Calculated properties

Q: What does DFT (r2SCAN) give for FeHNi3 [Pm-3m]?
A: The net magnetization is 1.0 μB per atom.

Task: estimate the DFT (PBE) result for KSbSr [P4/nmm].
Answer: net magnetization 0.0 μB per atom